FeGa2S4 (I-42m) by r²SCAN+rVV10 → bulk elastic modulus 52 GPa